At the r2SCAN level, Sc₂HfRh₃ [Cmmm] shows an abs. cross section per particle volume (small sphere in water, 400–700 nm) of 19 μm²/μm³ and an abs. cross section per particle volume (small sphere in water, 700–1350 nm) of 8.0 μm²/μm³.

According to r2SCAN, SrIr₂Sb₂ [C2/m] has an abs. cross section per particle volume (small sphere in water, 400–700 nm) of 16 μm²/μm³ and an abs. cross section per particle volume (small sphere in water, 700–1350 nm) of 8.0 μm²/μm³.

According to r2SCAN, RuAg₂Zn₅ [I4/mmm] has an abs. cross section per particle volume (small sphere in water, 400–700 nm) of 14 μm²/μm³ and an abs. cross section per particle volume (small sphere in water, 700–1350 nm) of 6.3 μm²/μm³.

According to r2SCAN, La4Pt [I4/m] has an abs. cross section per particle volume (small sphere in water, 400–700 nm) of 20 μm²/μm³ and an abs. cross section per particle volume (small sphere in water, 700–1350 nm) of 4.1 μm²/μm³.

According to r2SCAN, CaLa₃Pt₂ [Pmc2₁] has an abs. cross section per particle volume (small sphere in water, 400–700 nm) of 26 μm²/μm³ and an abs. cross section per particle volume (small sphere in water, 700–1350 nm) of 6.3 μm²/μm³.

At the r2SCAN level, Zn₃Ga₄Al₂ [P3m1] shows an abs. cross section per particle volume (small sphere in water, 400–700 nm) of 1.9 μm²/μm³ and an abs. cross section per particle volume (small sphere in water, 700–1350 nm) of 0.57 μm²/μm³.

At the r2SCAN level, Sc2WC2 [C2/c] shows an abs. cross section per particle volume (small sphere in water, 400–700 nm) of 17 μm²/μm³ and an abs. cross section per particle volume (small sphere in water, 700–1350 nm) of 7.8 μm²/μm³.

According to r2SCAN, HfRuGa [P6̄2m] has an abs. cross section per particle volume (small sphere in water, 400–700 nm) of 9.9 μm²/μm³ and an abs. cross section per particle volume (small sphere in water, 700–1350 nm) of 2.7 μm²/μm³.

At the r2SCAN level, CaYGa₃ [Cmcm] shows an abs. cross section per particle volume (small sphere in water, 400–700 nm) of 18 μm²/μm³ and an abs. cross section per particle volume (small sphere in water, 700–1350 nm) of 6.4 μm²/μm³.

At the r2SCAN level, HfTiMoZn [P4mm] shows an abs. cross section per particle volume (small sphere in water, 400–700 nm) of 11 μm²/μm³ and an abs. cross section per particle volume (small sphere in water, 700–1350 nm) of 5.9 μm²/μm³.

At the r2SCAN level, FeRh5Al4 [P4/mmm] shows an abs. cross section per particle volume (small sphere in water, 400–700 nm) of 13 μm²/μm³ and an abs. cross section per particle volume (small sphere in water, 700–1350 nm) of 5.7 μm²/μm³.

According to r2SCAN+rVV10, Y₃ZnTe₂ [Immm] has an abs. cross section per particle volume (small sphere in water, 400–700 nm) of 20 μm²/μm³ and an abs. cross section per particle volume (small sphere in water, 700–1350 nm) of 9.0 μm²/μm³.

At the r2SCAN level, Sr3Al3Ge2 [Cmcm] shows an abs. cross section per particle volume (small sphere in water, 400–700 nm) of 15 μm²/μm³ and an abs. cross section per particle volume (small sphere in water, 700–1350 nm) of 5.8 μm²/μm³.

According to r2SCAN, Sc₂Ir₅InSi₂ [P4/mbm] has an abs. cross section per particle volume (small sphere in water, 400–700 nm) of 15 μm²/μm³ and an abs. cross section per particle volume (small sphere in water, 700–1350 nm) of 3.6 μm²/μm³.

According to r2SCAN+rVV10, Ba₂Pt₄InBi₃ [P4̄m2] has an abs. cross section per particle volume (small sphere in water, 400–700 nm) of 22 μm²/μm³ and an abs. cross section per particle volume (small sphere in water, 700–1350 nm) of 6.7 μm²/μm³.

At the r2SCAN level, La₃Zn₃Ga₈ [C2/m] shows an abs. cross section per particle volume (small sphere in water, 400–700 nm) of 12 μm²/μm³ and an abs. cross section per particle volume (small sphere in water, 700–1350 nm) of 4.0 μm²/μm³.